First-principles data

We ran hybrid DFT (HSE06) on an O vacancy with added F near the interface of Al-doped HfO2/SiO2 on Si(001) (0.5 Å into the amorphous SiO2 from interface 2, the first interface of SiO2 with HfO2) (remark: one site in one model; not checked against measurements) and found that its dissociation energy for release of a free F atom, defect charge q = 0 in both initial and final states is 3.39 eV.

We ran hybrid DFT (HSE06) on a Ga dangling bond (backed by two As and one O) with added OH near the interface of Al2O3 on Ga-terminated GaAs(001) (0.7 Å into the GaAs from interface 1, the upper cation-terminated (001) face of GaAs against Al2O3) (remark: one site in one model; the passivant also bonds to other atoms; its depth differs with its charge) and found that its total spin magnetization in charge state 0 is 0.00 Bohr magnetons.

We ran TASK on r2SCAN geometries on AlAs (F-43m) with C replacing 3.12% of the Al atoms (6.8×10²⁰ cm⁻³) (periodic array of neutral dopants, at the undoped r2SCAN lattice, no spin-orbit coupling) (remark: not checked against measurements) and found that its C character of the CBM is 6.5 % and its exchange splitting of the conduction band minimum (minority minus majority spin) is 0.062 eV.

We ran RPBE//rev-vdW-DF2 on the reaction AlFI* → AlF* + I* on Al-terminated Ni2Al3(10-11) (remark: this method puts whole depositions too far uphill) and found that its energy of reaction with all species adsorbed separately is -0.65 eV.

We ran r2SCAN+rVV10 with HSE06 band edges on Pd_As in monoclinic arsenic telluride (on the 4i site with 6 Te neighbours at a mean 2.87 Å) (remark: spin-orbit coupling matters here, and is left out; less sure for a partly filled d or f shell; this method missed its lab check) and found that its transition level ε(+1/0) measured from the VBM is 0.52 eV and its donor ionization energy (+1/0) is 0.24 eV.

When aqueous Ge–H bond cleavage in GeH3-H by H2O with the assistance of NH3 (3 further explicit waters, etchant at 1 mol/L, direct path with no adduct) is calculated with PBE0-D3(BJ)/SMD//B3LYP-D4 (remark: this method missed its lab check; ωB97M-V's barriers for Ge and SiGe are far above those from measured etch rates), the Gibbs free energy barrier at 25 °C (largest rise from the reactants or any preceding minimum) is 137.3 kJ mol⁻¹ and the base-10 logarithm of the per-bond Eyring rate in s⁻¹ at 25 °C and an etchant concentration of 1 mol L⁻¹ is -11.3.

We ran optB88-vdW//rev-vdW-DF2 on (CH3)3CNH2 adsorbed on Rh(111) precovered with 1.9 (MeCp) per nm² (1.57 nm² cell) (remark: the same calculation in rev-vdW-DF2 missed its lab check on clean surfaces) and found that its adsorbate binding energy (negative = attractive) is -1.39 eV.

When the dissociation of adsorbed CH3 into adsorbed CH2 and H on Ir(211) with 8.2 preadsorbed CH3 per nm² (1.09 nm² cell) is calculated with optB88-vdW//rev-vdW-DF2 (remark: not checked against measurements; the layer rearranges into a higher form than its reference, and a lower one may exist), the energy of reaction with all species adsorbed separately is 0.04 eV.

We ran r2SCAN+rVV10 on the band of the rock of CH3 bonded to Si (the highest in wavenumber of 3 such; 3 modes per cell) at the reacting site after the step O-H* + SiMe3(NMe2) → O-SiMe3* + HNMe2 on TiN(111) with a full next-N-site layer of O, one in three of them bearing H (0.9 nm² cell) (remark: not checked against measurements; an idealized termination; the product may have lower forms) and found that its infrared intensity per cell for polarization perpendicular to the surface is 88 km/mol.

We ran transition-state theory on ωB97M-V//r2SCAN+rVV10 on the reaction H2O(g) + C2H5* → OH* + C2H6(g) (exchange with a surface group; the molecule's H atom bonds to the surface group's C atom, and the rest of the molecule stays on the surface) at a surface In atom on H-terminated InN(0001) apart from the reaction site (H on three top atoms in four, a neighbouring In bears H, 1.30 nm² cell) (remark: not checked against measurements) and found that its log₁₀ of the rate of crossing the barrier from the gas, per free site, in s⁻¹, at p = 1 Torr and T = 400 °C is 3.5, its log₁₀ of the rate of crossing the barrier from the gas, per free site, in s⁻¹, at p = 1 Torr and T = 550 °C is 3.4, its log₁₀ of the rate of crossing the barrier from the gas, per free site, in s⁻¹, at p = 1 Torr and T = 700 °C is 3.3, its base-10 logarithm of the rate constant (s⁻¹) at 400 °C, with the adsorbed state as the initial state is 5.5, its base-10 logarithm of the rate constant (s⁻¹) at 550 °C, with the adsorbed state as the initial state is 6.8 and its base-10 logarithm of the rate constant (s⁻¹) at 700 °C, with the adsorbed state as the initial state is 7.7.

When Sb_Ga in zinc-blende gallium arsenide (net spin 1 μB at charge +1 and 0 μB at charge 0) is calculated with HISS (remark: such barriers missed their lab check, and real ones can be far lower), the classical barrier for electron capture at charge state +1 (configuration-coordinate diagram) is 0.14 eV, the nonradiative electron capture barrier in the Marcus approximation, charge state +1 before capture is 0.07 eV, the classical barrier to hole trapping by the defect in charge state 0, from configuration-coordinate curves is 2.15 eV and the hole capture barrier from Marcus theory (initial charge state 0) is 2.12 eV.

When a Ga vacancy near the interface of pseudomorphic Al0.25Ga0.75N on GaN(0001) (6.1 Å into the Al0.25Ga0.75N from interface 2, the N face, (000-1), of GaN against Al0.25Ga0.75N, at a site bonded to 4 N) is calculated with HISS (remark: one site in one model; the defect moves or rebonds away from this site; includes a wider rearrangement of the stack; a broken-symmetry spin state; the same calculation in HSE06 missed its lab check), the effective correlation energy U_eff at charge state +1 is 1.06 eV.

When the La_Zr-H_i complex in ordered Hf0.5Zr0.5O2 [Pc, #7] (polar orthorhombic phase, Hf and Zr in alternate (001) planes, charge +1, spin 1/2, about C1 symmetry, nucleus: H with 1 O at 0.97 Å, 1 Hf at 2.40 Å, 1 Zr at 2.48 Å and 1 La at 2.92 Å, part of the defect, 5.01 Å from the atom with the most spin) is calculated with hybrid DFT (HSE06) (remark: a lower, rearranged state exists), the A_iso(¹H) is 0.01 MHz, the ¹H anisotropic hyperfine constant b (A∥ = a + 2b) is 0.52 MHz and the site spin magnetisation (Voronoi-cell integration) is 0.000 electrons.

We ran DFT (r2SCAN) on Cu on Al's site in rhombohedral LaAlO3 [R-3c] (net spin 1 μB at charge -1 and 0 μB at charge -2) (remark: such values missed their lab check) and found that its full width at half maximum of the emission band at 0 K for hole capture at charge -2 is 0.52 eV.

We ran r2SCAN+rVV10 on initially bare α-quartz SiO2(0001), closed by siloxane bridges, after replacing 1.4 O per nm² by 2 Cl each (1.44 nm² cell) (remark: a rebuilt layer, which a real surface needn't reach) and found that its mean Bader charge before the modification, lifted surface Si bonded to 1 Cl of the added atoms is 3.35 e, its mean Bader charge on the modified surface, lifted Si bonded to 1 added Cl is 3.29 e, its average pre-modification Si–O bond distance over the unbroken backbonds of lifted surface Si coordinated to 1 added Cl is 1.606 angstrom and its average length of the intact Si–O back bonds after surface modification (lifted surface Si bonded to 1 added Cl) is 1.624 angstrom.

We ran r2SCAN+rVV10 on a bilayer of WSiGeN4 (N-Si-N-W-N-Ge-N from the bottom) on WSiGeN4 (N-Ge-N-W-N-Si-N from the bottom) with its upper layer shifted 5/12 of the cell's long diagonal from AbBcBbA AbBcBbA stacking (sites lettered from the bottom, anions in capitals, AbBcBbA BcCaCcB is at 1/3) (remark: not checked against measurements) and found that its energy relative to AbBcBbA BcCaCcB stacking is 8.08 meV per unit cell, its interlayer distance between facing atomic planes is 3.025 angstrom and its electrostatic potential jump from the vacuum below to the vacuum above is 108.7 mV.